According to optB86b-vdW, neutral rhodium on the lanthanum site in LaRhSn5 [P4/mmm, No. 123] (28-atom host supercell, chemical potentials taken from the elemental phases) (remark: doubtful: it includes the strain energy of another functional's geometry) has a formation energy of 2.59 eV.
According to MACE-MPA-0 (machine-learned potential), neutral germanium on the cobalt site in TiMnCoGe [F-43m, No. 216] (32-atom host supercell, chemical potentials taken from the elemental phases) has a formation energy of 2.55 eV.
According to r2SCAN+rVV10, a neutral vacancy on the aluminum sublattice (next to 4 Al, 4 Pt and 4 W) in WPtAl [I-4m2, No. 119] (24-atom host supercell, chemical potentials taken from the elemental phases) (remark: doubtful: it includes the strain energy of another functional's geometry) has a formation energy of 2.78 eV.
At the r2SCAN level, a neutral vacancy on the palladium sublattice in Sc4Pd2NiZn [R-3m, No. 166] (32-atom host supercell, chemical potentials taken from the elemental phases) shows a formation energy of 2.29 eV.
According to rVV10, neutral indium on the gallium site (site 1 of 2) in In3GaSe4 [P1, No. 1] (32-atom host supercell, chemical potentials taken from the elemental phases) has a formation energy of 0.07 eV.
According to LDA, a neutral vacancy on the selenium sublattice in PbSn2SSe2 [I4/mmm, No. 139] (30-atom host supercell, chemical potentials taken from the elemental phases) (remark: doubtful: it includes the strain energy of another functional's geometry) has a formation energy of 2.60 eV.
At the r2SCAN level, a neutral vacancy on the aluminum sublattice (site 4 of 6) in In2Al6As3Sb5 [R3m, No. 160] (48-atom host supercell, chemical potentials taken from the elemental phases) (remark: doubtful: it includes the strain energy of another functional's geometry) shows a formation energy of 3.96 eV.
At the r2SCAN+SOC level, a neutral vacancy on the calcium sublattice in Ca2Pd9Sb4 [P-3m1, No. 164] (45-atom host supercell, chemical potentials taken from the elemental phases) (remark: doubtful: it includes the strain energy of another functional's geometry) shows a formation energy of 2.40 eV.
According to SevenNet-0 (machine-learned potential), neutral strontium on the platinum site in SrPt2Cd4 [P42/mnm, No. 136] (28-atom host supercell, chemical potentials taken from the elemental phases) has a formation energy of 1.49 eV.
According to PET-OMat-S (machine-learned potential), a neutral Al-on-Y antisite (12-fold site) in Y3Co2Al9 [C2/m] (28-atom cell, from the pure elements) has a formation energy of 2.59 eV.
At the HSE06 level, a neutral Sn vacancy in MgZn3Sn2O8 [C2/m] (28-atom cell, from the pure elements) (remark: doubtful: it includes the strain energy of another functional's geometry) shows a formation energy of 11.07 eV.
At the SevenNet-0 (machine-learned potential) level, a neutral vacancy on the lanthanum sublattice in LaCu2Al3 [P6/mmm, No. 191] (72-atom host supercell, chemical potentials taken from the elemental phases) shows a formation energy of 3.14 eV.
At the PBEsol level, neutral sulfur on the bromine site in a sheet of ZrS2Br2 (30-atom host supercell, chemical potentials taken from the elemental phases) shows a formation energy of 1.94 eV.
According to HSE06, neutral titanium on the platinum site in TiPt2Ga [Pmmn, No. 59] (32-atom host supercell, chemical potentials taken from the elemental phases) (remark: doubtful: it includes the strain energy of another functional's geometry) has a formation energy of 1.13 eV.
At the TM level, a neutral hydrogen interstitial defect in Sc6NbO12 [R-3, No. 148] (38-atom host supercell, chemical potentials taken from the elemental phases) (remark: doubtful: it includes the strain energy of another functional's geometry) shows a formation energy of -1.89 eV.
According to vdW-DF2, a neutral vacancy on the nickel sublattice (site 4 of 5) in Ni5Cu7 [Pmm2, No. 25] (48-site supercell, μ_Ni at the Ni-rich limit) (remark: doubtful: it includes the strain energy of another functional's geometry) has a formation energy of 0.39 eV.
According to HSE06, neutral manganese on the palladium site (site 1 of 5) in WMnPd14 [P4/mmm, No. 123] (32-atom host supercell, chemical potentials taken from the elemental phases) (remark: doubtful: it includes the strain energy of another functional's geometry) has a formation energy of -1.92 eV.
At the PBEsol level, neutral antimony on the phosphorus site in Al5PSb4 [I-4, No. 82] (40-atom host supercell, chemical potentials taken from the elemental phases) shows a formation energy of 0.92 eV.
According to HSE06, a neutral vacancy on the sulfur sublattice (site 1 of 2) in Cd5S3Se2 [Immm, No. 71] (30-atom host supercell, chemical potentials taken from the elemental phases) (remark: doubtful: it includes the strain energy of another functional's geometry) has a formation energy of 2.68 eV.
At the HSE06 level, neutral zinc on the lanthanum site in La2PtZn3Ga4 [P-4m2, No. 115] (30-atom host supercell, chemical potentials taken from the elemental phases) (remark: doubtful: it includes the strain energy of another functional's geometry) shows a formation energy of 3.75 eV.
According to LDA, a neutral vacancy on the rhodium sublattice in hexagonal rhodium monoboride (32-site supercell, μ_B at the B-rich limit) (remark: doubtful: it includes the strain energy of another functional's geometry) has a formation energy of 2.52 eV.
At the PET-OMAD-S (machine-learned potential) level, a neutral vacancy on the phosphorus sublattice (site 1 of 2) in zirconium monophosphide (ZrP) [R3m, No. 160] (28-site supercell, μ_P at the P-rich limit) shows a formation energy of 3.33 eV.
According to PBEsol, neutral lead on the sodium site (site 2 of 2) in Na2PbCdCl6 [R3, No. 146] (30-atom host supercell, chemical potentials taken from the elemental phases) has a formation energy of 3.27 eV.
According to r2SCAN+SOC, a neutral W vacancy in TaWSi [Pnma] (24-atom cell, from the pure elements) (remark: doubtful: it includes the strain energy of another functional's geometry) has a formation energy of 0.85 eV.
According to r2SCAN, a neutral vacancy on the rhodium sublattice in MnRh2TeO8 [P2/m, No. 10] (24-atom host supercell, chemical potentials taken from the elemental phases) (remark: doubtful) has a formation energy of 3.91 eV.
At the SevenNet-0 (machine-learned potential) level, a neutral vacancy on the sulfur sublattice (site 4 of 4) in CdZn7S6Te2 [Cm, No. 8] (32-atom host supercell, chemical potentials taken from the elemental phases) shows a formation energy of 3.40 eV.
At the PET-OMat-S (machine-learned potential) level, the neutral titanium self-interstitial in Ti3Ag3S8 [R-3m, No. 166] (28-atom host supercell, chemical potentials taken from the elemental phases) (remark: doubtful: the cells may differ in a second way, such as a distortion that only some of them made, so their differences needn't come from the stated change) shows a formation energy of -2.85 eV.
According to r2SCAN, a neutral Pt vacancy (next to 6 Te) in PtSeTe [P-3m1] (36-atom cell, from the pure elements) (remark: doubtful: it includes the strain energy of another functional's geometry) has a formation energy of 2.45 eV.
According to MACE-MPA-0 (machine-learned potential), neutral indium on the zinc site in Hf4ZnInN2 [P-6m2, No. 187] (32-atom host supercell, chemical potentials taken from the elemental phases) has a formation energy of -0.15 eV.
According to r2SCAN+D3(BJ), a neutral O vacancy in V2OF4 [P-1] (28-atom cell, from the pure elements) has a formation energy of 5.18 eV.
According to BEEF-vdW, a neutral hydrogen interstitial defect in Cs2AgCl3 [Pnma, No. 62] (48-atom host supercell, chemical potentials taken from the elemental phases) (remark: doubtful: it includes the strain energy of another functional's geometry) has a formation energy of 1.74 eV.
At the LDA level, a neutral oxygen interstitial defect in Ti2Sn [I4/mmm, No. 139] (27-site supercell, μ_Sn at the Sn-rich limit) (remark: doubtful: it includes the strain energy of another functional's geometry) shows a formation energy of -5.44 eV.